Computed values

Formula, Space group, Case, Functional, Remark, Result
hydroxylated β-Ga2O3(010) with 5.8 terminal and 5.8 bridging OH/nm², -, "reaction O-GaCl2* + H2O → O-GaCl(OH)* + HCl (co-reactant's ligand exchange; following O-H* + GaCl3 → O-GaCl2* + HCl; the grafted Ga is bonded to one O and two OH of the surface), 1.37 nm² surface cell", transition-state theory on ωB97M-V//r2SCAN+rVV10, r2SCAN+rVV10 missed its lab check on barriers; the barrier may be largely the molecule's release from another site; the saddle may be that of another motion, "log10 of the rate of crossing the barrier in s⁻¹ (from the gas at 1 Torr, per free site, 200 °C) -4.4; log10 of the rate of crossing the barrier in s⁻¹ (from the gas at 1 Torr, per free site, 300 °C) -3.4; log10 of the rate of crossing the barrier in s⁻¹ (from the gas at 1 Torr, per free site, 400 °C) -2.7; log10 of the rate constant of crossing the barrier in s⁻¹ (from the adsorbed state, 100 °C) -6.4; log10 of the rate constant of crossing the barrier in s⁻¹ (from the adsorbed state, 200 °C) -2.5; log10 of the rate constant of crossing the barrier in s⁻¹ (from the adsorbed state, 300 °C) 0.1"
anatase TiO2, "I4_1/amd, No. 141", "Co_Ti center, total spin moment of 1 μB in the 0 charge state and 2 μB in the -1 charge state, with a metastable structure in the -1 charge state", DD-r2SCAN + one-dimensional multiphonon theory with HSE06 coupling, "the same atoms are lower as another defect; a lower electronic state was found; the host also self-traps holes; other routes probably dominate; such values missed their lab check badly, and real capture can be far faster", direct multiphonon capture cross-section at 300 K (hole capture at charge -1) 1.9e-17 cm²
reaction Al(CH3)2Cl* → Al(CH3)Cl* + CH3* on the Al/Sc termination of Al3Sc(111) precovered by acac at 2.5 per nm², -, "2.03 nm² cell, acac: acetylacetonate", optB88-vdW//rev-vdW-DF2, "the same calculation in rev-vdW-DF2 missed its lab check on clean surfaces' barriers; the barrier may be too high, as the path starts above the reactants' lowest state", activation barrier from the adsorbed reactant 1.20 eV; energy of the transition state relative to the gas-phase reactant -0.28 eV
Ta4N3, "I4/mmm, No. 139", "Al diffusing interstitially, vacancy-ordered rock-salt structure", optB86b-vdW on r2SCAN geometries, not checked against measurements, migration barrier (within the (001) plane) 3.12 eV; upper bound on the migration barrier (in all three dimensions) 4.31 eV; solution energy at the highest saddle (against bulk Al) 8.71 eV
"conversion of surface-bound cyclo[CCH2CHCHCCHCHCH] to cyclo[CCHCHCHCCHCHCH] by O adatoms, with OH* as co-product, on Rh(100)", -, -, r2SCAN+rVV10//rev-vdW-DF2, the same calculation in rev-vdW-DF2 missed its lab check, activation barrier from the separately adsorbed reactants 1.12 eV
"shorted PbTiO3 FeCAP (P4mm phase, (001) orientation) with RuO2-terminated SrRuO3(001) on both sides", -, "film of 17 cation layers ending in PbO, SrRuO3 (cubic perovskite) electrodes matched to the film's in-plane lattice, ideal abrupt monodomain model, La substituted for every terminal cation at the top interface, polarized toward the bottom interface", r2SCAN+rVV10, "not checked against measurements; sensitive to spin; carriers spilled into the film in r2SCAN+rVV10, so barriers and fields reflect a pinned band edge, not the interface; a band edge is near the Fermi level in r2SCAN+rVV10, so carriers may spill into the film in the reference capacitor", shift of the top interface's electron barrier from the stoichiometric interface's -0.57 eV
"bare, unpassivated (100) TiN", -, "F atom (bonded to Si, and to Ti of the surface; one of 2 alike) of intact adsorbed SiF2, surface coverage 0.86 nm⁻²", r2SCAN on r2SCAN+rVV10 geometries, -, "Bader charge of F (ground state) -0.87 e; Bader charge of F (with the core hole, counting its charge) -0.11 e; adsorbate's gain of Bader electrons with the core hole (which overstates the charge transfer) 0.46"
an O vacancy holding one H in amorphous In-Ta oxide (In:Ta = 5:1), -, "Fermi level at the conduction band minimum, against ½O2 and ½H2", HISS, "a learned potential made the glass; not checked against measurements; single trapped electrons weren't searched, and may be lower in hybrids; at some sites another trap is over 1 eV lower", standard deviation over sites of the formation energy (charge -1) 0.68 eV
amorphous oxide with a metal composition of In:Ga:Zn = 1:4:1, -, "Ga atom (bonded to 4 O; 3.74 Å from the defect) at an O vacancy holding one H (charge +1; as H on metal; the missing O was bonded to 1 In, 1 Ga and 1 Zn; nearest metals Ga at 1.9 Å, In at 2.2 Å, Zn at 2.2 Å, Ga at 3.4 Å and Ga at 3.6 Å)", DFT-r2SCAN, "not checked against measurements; a learned potential made the glass; without the cell's charged background, about 0.2 eV higher per unit of positive charge; with the core hole its sign may differ", initial-state Ga 1s binding-energy shift (relative to its element's mean in the defect-free film) -0.16 eV; initial-state Ga 1s binding-energy shift (relative to the same atom without the defect) -0.21 eV
AlN, -, "Ca_Al-H_i, q = +1, S = 1/2, approximately C1 symmetry", r2SCAN on HSE06 geometries, -, net spin on all the Al atoms 0.00 electrons; net spin on all the Ca atoms 0.05 electrons; net spin on all the H atoms 0.00 electrons; net spin on all the N atoms 0.95 electrons
the reaction iPr-amd* → CH3CH(CH3)NC(CH2)NCH(CH3)CH3* + H* on Co/Si-terminated CoSi2(110), -, "iPr-amd: N,N'-diisopropylacetamidinate", harmonic transition-state theory on optB88-vdW//rev-vdW-DF2, the same calculation in rev-vdW-DF2 missed its lab check on barriers, "log10 of the forward rate constant in s⁻¹ (200 °C) 2.0; log10 of the forward rate constant in s⁻¹ (300 °C) 3.8; log10 of the forward rate constant in s⁻¹ (400 °C) 5.1; log10 of the backward rate constant in s⁻¹ (300 °C, per site at unit coverages) 7.3"
"indium zinc oxide (amorphous, 1 In per 3 Zn)", -, "Zn atom (bonded to 4 O at 1.91 to 2.01 Å), pristine, quenched model 6", HSE06 on r2SCAN geometries, such values missed their lab check; a learned potential made the glass, quadrupole coupling C_Q of ⁶⁷Zn -19.9 MHz
gaseous Ru(NH2)(hfac)(CO), -, name: amido(carbonyl)(hexafluoroacetylacetonato)ruthenium, ωB97M-V//ωB97X-D3(BJ), not checked against measurements; a ground state's spin is unsure, adiabatic ionization energy 8.04 eV
m-HfO2, -, "Lu_Hf-W_Hf, charge 0, spin 1/2, about C1 symmetry, nucleus: Lu with 7 O at 2.14 to 2.33 Å, part of the defect, 3.3 Å from the atom with the most spin", DFT-HSE06, -, net spin on the atom (in its Voronoi cell) 0.001 electrons; net s spin on the atom (in its PAW sphere) 0.001 electrons
shorted FeCAP made of (001)-oriented Pca21 Hf0.5Zr0.5O2 and Mo(110) electrodes, -, "8 cation planes thick, ordered alloy, bcc Mo strained to fit the film, abrupt single-domain model, polarization counted from cubic fluorite, polarized from bottom to top, with one added H atom in the top electrode, one per 79 Å², neutral cell, planes counted from the interface that the polarization points away from", r2SCAN+rVV10, not checked against measurements, density of states at the Fermi level in cation plane 7 0.0091 per eV per cation; density of states at the Fermi level in cation plane 8 0.19 per eV per cation
"gallium zinc oxide (amorphous, 1 Ga per 2 Zn)", -, "O atom (bonded to 1 Ga and 3 Zn; 2.89 Å from the defect) at an O vacancy (charge +2; the missing O was bonded to 1 Ga and 3 Zn; nearest metals Zn at 2.3 Å, Zn at 2.8 Å, Zn at 3.3 Å, Zn at 3.3 Å and Zn at 3.6 Å)", DFT-r2SCAN, "not checked against measurements; a learned potential made the glass; includes a lasting rearrangement of the glass; without the cell's charged background, about 0.2 eV higher per unit of positive charge; with the core hole its sign may differ", initial-state O 1s binding-energy shift (relative to its element's mean in the defect-free film) -0.09 eV; initial-state O 1s binding-energy shift (relative to the same atom without the defect) 0.32 eV
TaIr, "Pmma, No. 51", -, TASK, not checked against measurements; the lattice has imaginary phonons at 295 K in one or more functionals, ballistic conductance per area (across the (111) plane) 0.954 ×10¹⁵ S/m²; ballistic conductance per area (mean over all planes) 0.836 ×10¹⁵ S/m²
amorphous SiO2 on amorphous InGaZnO4 (model 2), -, In atom (bonded to 5 O at 2.08 to 2.17 Å; 5.2 Å from the defect's centre; 1.2 Å into the amorphous InGaZnO4 from the interface) at an O vacancy with added H (charge +3; 2.4 Å into the amorphous InGaZnO4 from the interface) in a stack, HSE06 ΔSCF, atoms' shifts narrowly missed their lab check; one small model of the interface; includes a wider rearrangement of the stack; an unsure alignment; atoms move off their sites; the passivant doesn't stay bonded at the defect, core-level In 3d binding-energy shift (relative to the same atom without the defect) 0.34 eV
monoclinic ZrO2, "P2_1/c, No. 14", "Mn_Zr center, charge +2, spin 1/2, about C1 symmetry, nucleus: O with 1 Mn at 1.87 Å and 2 Zr at 2.10 Å, 1.87 Å from the atom with the most spin", DFT-HSE06, the ground state is unsure; may be spin-contaminated, isotropic ¹⁷O hyperfine coupling a 2.75 MHz; axial ¹⁷O hyperfine coupling b (A∥ = a + 2b) 14.2 MHz; quadrupole coupling eQVzz/h of ¹⁷O -4.45 MHz; field-gradient asymmetry η 0.26; net spin on the atom (in its Voronoi cell) -0.031 electrons; net s spin on the atom (in its PAW sphere) -0.001 electrons
"WSSe/WSSe bilayer whose lower layer has its S side up and upper layer its S side down (Se-W-S then S-W-Se from the bottom), stacked midway between AbA BcB and AbA CaC", -, "at 1 GPa vertical pressure, sites listed from the bottom up, capitals for anions", r2SCAN+rVV10, not checked against measurements, energy (enthalpy) relative to AbA BcB stacking 21.07 meV per unit cell; interlayer spacing between the facing atomic planes 3.081 Å
oxygen interstitial close to the amorphous ZrO2/amorphous SiO2 interface, -, "0.6 Å from interface 1 in a-ZrO2, bonded to 2 O for q = +2 and to 2 Si + 1 Zr for q = -2", DFT-HSE06, one site in one model; the defect moves or rebonds away from this site; its depth differs with its charge; this method missed its lab check, transition level above valence band of amorphous ZrO2 (+2/+1) 0.07 eV; transition level below conduction band of amorphous ZrO2 (+2/+1) 4.99 eV; transition level above valence band of amorphous SiO2 (+2/+1) 0.84 eV; transition level below conduction band of amorphous SiO2 (+2/+1) 6.64 eV
rutile GeO2, "P4_2/mnm, No. 136", "Zn_Ge center, charge -1, spin 1/2, about D2h symmetry, nucleus: Ge with 6 O at 1.87 to 1.91 Å, 5.74 Å from the atom with the most spin, mean of 2 alike", DD-PBE0 on HSE06 geometries, -, quadrupole coupling eQVzz/h of ⁷³Ge 18.3 MHz; net spin on the atom (in its Voronoi cell) 0.000 electrons
the reaction Al(CH3CH(CH2)CH3)I2* → AlI2* + CH3CH(CH2)CH3* on Al-terminated D023-ZrAl3(110), -, -, RPBE//rev-vdW-DF2, "no saddle, as the path falls straight to the products; a reactant or product has no intact minimum", energy of the proposed path's top relative to the gas-phase reactant -0.77 eV
Al-vacancy defect near the interface of pseudomorphically strained Al0.5Ga0.5N on GaN(0001), -, "6.0 Å from interface 2 into the Al0.5Ga0.5N facing the N-polar (000-1) face of GaN, bonded to 4 N", DFT-HSE06, one site in one model; one charge is only metastable; the defect moves or rebonds away from this site; not converged with the cell's size; this method missed its lab check, vertical level above valence band of GaN (charge +4 to +3) 0.59 eV; relaxation energy after the vertical transition (charge +4 to +3) 0.74 eV; mass-weighted displacement ΔQ between the charge states (+4/+3) 1.9 amu^½ Å
amorphous In-Ga-Zn oxide (In:Ga:Zn = 1:3:6), -, "In atom (bonded to 5 O; 3.99 Å from the defect) at an O vacancy (charge 0; the missing O was bonded to 1 In, 1 Ga and 2 Zn; nearest metals In at 1.6 Å, Ga at 1.9 Å, Zn at 2.1 Å, Zn at 2.1 Å and Zn at 3.5 Å)", DFT-r2SCAN, not checked against measurements; a learned potential made the glass; with the core hole its sign may differ, initial-state In 1s binding-energy shift (relative to its element's mean in the defect-free film) -0.08 eV; initial-state In 1s binding-energy shift (relative to the same atom without the defect) 0.15 eV
dissociation of adsorbed Al(CH3)2Cl into adsorbed Al(CH3)2 and Cl on Al/Co-terminated CoAl(110) with 14.3 preadsorbed Al atoms per nm², -, surface cell area 0.91 nm², harmonic transition-state theory on RPBE//rev-vdW-DF2, further bonds break past the saddle, log10 of the reaction probability per collision from the gas (300 °C) 0.0
the reaction SiBrCH3* → CH3* + SiBr* on Mo(110), -, -, optB88-vdW//rev-vdW-DF2, not checked against measurements, reaction energy (each species adsorbed separately) -0.76 eV
the second transition state in the aqueous cleavage of the Si-O bond of Si-OH at a bridgehead of the cage Si(OSiH2O)3SiH (a cluster model of SiO2) by OH⁻, -, "3 further explicit waters, etchant at 1 mol/L, associative path; at this point: Si-O breaks", B3LYP-D4/C-PCM, -, Si-O distance (bond to the leaving group) 2.545 Å; magnitude of the imaginary frequency 149 cm-1
otherwise clean AlSb(110), -, "reaction H* + H* → H2(g) (recombinative desorption) at two top atoms that face each other across a trough (Al-H and Sb-H), 1.61 nm² cell", transition-state theory on HSE06-D3(BJ)//r2SCAN+rVV10, r2SCAN+rVV10 missed its lab check on barriers, log10 of the rate constant of crossing the barrier in s⁻¹ (400 °C) 8.0; log10 of the rate constant of crossing the barrier in s⁻¹ (550 °C) 8.9; log10 of the rate constant of crossing the barrier in s⁻¹ (700 °C) 9.5
Al(N(CH3)2)3 + CH3 → Al(CH3NCH2)(N(CH3)2)2 + CH4 (gas-phase abstraction), -, -, ωB97X-D3(BJ), -, C-H distance (reacting bond in the first reactant) 1.11 Å; C-H Mayer bond order (reacting bond in the first reactant) 0.95; Hirshfeld charge on the Al in the first reactant 0.58 e; Hirshfeld charge on the C at the reaction site in the first reactant -0.07 e
isolated Hf adatom on single-layer WSe2, -, -, HSE06+D3(BJ)//r2SCAN+rVV10, "the same calculation in r2SCAN+rVV10 missed its lab check on metal adatoms; the adatom is metastable, as it's lower once it enters or rearranges the surface", adsorption energy from the free atom (negative if bound) -1.778 eV
"gallium zinc oxide (amorphous, 1 Ga per 5 Zn)", -, "O atom (bonded to 1 Ga and 3 Zn; to 1 Ga and 2 Zn without the defect; 3.00 Å from the defect) at an O vacancy holding one H (charge +1; as H on metal; the missing O was bonded to 4 Zn; nearest metals Zn at 1.8 Å, Zn at 1.9 Å, Zn at 2.6 Å, Zn at 2.7 Å and Zn at 3.1 Å)", HSE06 on r2SCAN geometries, such values missed their lab check; a learned potential made the glass, quadrupole coupling C_Q of ¹⁷O 2.68 MHz